Computed values

crystal, symmetry, theory, ΔV_vac across the monolayer [eV], layer thickness d (between outermost atomic centres) [Å], strain ε of the layer when freed from the bulk [%], layer-to-layer distance in the crystal [Å], minimum interlayer atom–atom distance [Å]
ordered WTe₁.₅Se₀.₅, Pm, r2SCAN+rVV10, 0.41, 3.94, -0.2, 7.12, 3.80
AsP, R3̄m, r2SCAN+rVV10, 0.47, 1.30, -3.2, 3.77, 2.76